## TiTaAl4 [Cmcm]
PBEsol results
computed band gap: 0.0 eV